Simulation summary

formula  system  method  quadrupole coupling eQVzz/h of ⁷⁵As [MHz]  net spin on the atom (in its Voronoi cell) [electrons]
gallium arsenide (GaAs)  tungsten interstitial defect (W_{i}), charge +3, spin 3/2, about Td symmetry, nucleus: As with 4 Ga at 2.45 to 2.47 Å, 6.33 Å from the atom with the most spin, mean of 24 alike  DD-PBE0 on HSE06 geometries  12.4  0.003